At the HSE12 level, Lu6O3N2 in C2/m (+0.75% equibiaxial strain in (100)) shows a D(E) averaged from about 0.4 eV below to about 0.4 eV above E_F of 0.272 states/eV per atom.